DFT results

Substitutional Fe on the Sr site (Fe(Sr)) in cubic strontium titanium trioxide was studied in HSE06 hybrid DFT (remark: further charges may be stable; The perfect crystal gains by a distortion that a defect or a carrier set off in another calculation, so it is probably unstable at 0 K, and these numbers are for the undistorted form), where its 0–0 transition energy for hole capture starting from charge state 0 equals 1.98 eV, its relaxation energy E_rel (hole capture, initial charge 0) equals 1.13 eV, its mean phonon energy ħω for hole capture at q = 0 equals 60 meV, its classical barrier ΔEb for non-radiative hole capture in the 0 charge state equals 0.16 eV, its emission peak energy for radiative hole capture in charge state 0 equals 0.85 eV and its PL band width W(300 K) for hole capture by the 0 state equals 0.68 eV.
Substitutional Mg on the Pr site (Mg(Pr)) in cuspidine-type Pr4Ga2O9 (4e site (0.17, 0.62, 0.57)) was studied in r2SCAN with HSE06 band edges, where its no-phonon line energy for electron trapping by the defect in charge state 0 equals 3.95 eV, its Franck-Condon shift dFC for capture of an electron by a center of charge 0 equals 1.51 eV, its average phonon energy for electron capture in charge state 0 equals 50 meV, its lower bound on the HR factor for electron capture at charge 0 equals 30.2, its classical barrier for nonradiative electron capture in the 0 charge state equals 0.99 eV and its peak photon energy emitted if electron capture by the 0 charge state is radiative equals 2.44 eV.
Within r2SCAN with HSE06 band edges, interstitial F in MgGaF5 [C2221] is found to have a no-phonon line energy for electron trapping by the defect in charge state 0 of 5.15 eV, a Franck-Condon shift dFC for capture of an electron by a center of charge 0 of 3.51 eV, a peak photon energy emitted if electron capture by the 0 charge state is radiative of 1.64 eV and an emission FWHM at 300 K for electron capture in charge state 0 of 1.12 eV.
Interstitial Ca in SrCaF4 [R-3m] was studied in r2SCAN with HSE06 band edges (remark: further charges may be stable), where its 0–0 transition energy for hole capture starting from charge state +1 equals 8.06 eV, its relaxation energy E_rel (hole capture, initial charge +1) equals 0.93 eV, its mean phonon energy ħω for hole capture at q = +1 equals 48 meV, its lower limit on the Huang–Rhys factor for hole capture by a center of charge +1 equals 19.5, its classical barrier ΔEb for non-radiative hole capture in the +1 charge state equals 13.56 eV and its emission peak energy for radiative hole capture in charge state +1 equals 7.12 eV.